K2SnGeH6 [No. 26] / r2SCAN+rVV10 / V/N 17.0 A^3/atom
CoNi2Ga2Ge [No. 65] / DFT-r2SCAN / formation energy -0.26 eV/atom